Calculated properties

Cu4 Ni2 Pt1 (space group R3m, rhombohedral), uniaxially strained by +1% along [0001]
functional: EAM (force field)
volume: 11.9 A^3/atom